{"compound": "AgLi7O4", "space_group": "Cm", "method": "DFT-PBEsol", "average Ag-site bond length (10 nearest neighbors) [Å]": 2.450}
{"compound": "AgNiPt2Si4", "space_group": "Pm", "method": "DFT-PBE", "average Ag-site bond length (10 nearest neighbors) [Å]": 2.776}
{"compound": "AgAl6Cu2", "space_group": "P2/m", "method": "DFT-r2SCAN", "average Ag-site bond length (10 nearest neighbors) [Å]": 2.660}